DFT results

According to r²SCAN, the (110) face of C16 Zr2Fe (terminated by half a plane of Zr, with Zr beneath) has a mean of the two principal surface stresses (tension positive) of 0.0 N/m.
According to r²SCAN, the (010) face of SrSn4 [Cmcm] (terminated by half a plane of Sn, with Sn beneath) has a mean of the two principal surface stresses (tension positive) of 0.0 N/m.
At the r²SCAN level, the (100) face of NbNiGe [Pnma] (Nb-terminated, with Ni beneath) shows a mean of the two principal surface stresses (tension positive) of -2.3 N/m.
According to r²SCAN, the (0001) face of Sc4Ir3Zn [R-3m] (terminated by half a plane of Zn, with Sc beneath) has a mean of the two principal surface stresses (tension positive) of 2.2 N/m.
At the r²SCAN level, the (131) face of Ba5LaO6 [C2/m] (O-terminated, with Ba5LaO4 beneath) shows a mean of the two principal surface stresses (tension positive) of 1.7 N/m.
According to r²SCAN, the (100) surface of Sc6Zr2N [C2/c] (ending in Sc3Zr over N) has a mean of the two principal surface stresses (tension positive) of 0.3 N/m.
According to r²SCAN, the (110) face of FeTe2 [Pa-3] (terminated by half a plane of Te, with FeTe and Te beneath) has a mean of the two principal surface stresses (tension positive) of 0.3 N/m.
According to r²SCAN, the (101) face of Ba3Ti2S7 [I4/mmm] (terminated by half a plane of S, with TiS, S and Ba beneath) has a mean of the two principal surface stresses (tension positive) of 0.3 N/m.
At the r²SCAN level, the (100) face of tetragonal PbTiO3 [P4mm] (terminated by half a plane of PbO, with TiO2 beneath) shows a mean of the two principal surface stresses (tension positive) of 1.9 N/m.
According to r²SCAN, the (103) face of LaIr2Ga2 [I4/mmm] (Ir-terminated, with Ga beneath) has a mean of the two principal surface stresses (tension positive) of -0.5 N/m.
At the r²SCAN level, the (001) face of MgTaIr2 [I4/mmm] (terminated by half a plane of MgTa, with 2 Ir beneath) shows a mean of the two principal surface stresses (tension positive) of 0.3 N/m.
According to r²SCAN, the (102) surface of CaHfPt2 [P4/mmm] (ending in Pt over CaHf) has a mean of the two principal surface stresses (tension positive) of 1.5 N/m.
According to r2SCAN+rVV10, the (11-20) face of Cs2Mo3As3 [P-6m2] (terminated by 2 As, with Cs beneath) has a mean of the two principal surface stresses (tension positive) of 0.2 N/m.
At the r²SCAN level, the (100) face of Co3GaAl2 [P4/mmm] (terminated by half a plane of GaAl2, with 3 Co beneath) shows a mean of the two principal surface stresses (tension positive) of 2.0 N/m.
At the r²SCAN level, the (110) face of YCrO4F [C2/m] (F-terminated, with O beneath) shows a mean of the two principal surface stresses (tension positive) of 0.2 N/m.
At the r²SCAN level, the (001) surface of Sc5Zr4N10 [C2/m] (ending in half a plane of N over ZrN) shows a mean of the two principal surface stresses (tension positive) of -0.6 N/m.